Computed values

InGaZnO₄ quenched into the amorphous state at 270 K ps⁻¹, O atom (bonded to 2 In and 2 Zn at 1.91 to 2.25 Å), defect-free, quenched sample 1; r2SCAN with semicore states (remark: such values missed their lab check; a learned potential made the glass); nuclear quadrupole coupling constant C_Q of ¹⁷O 1.72 MHz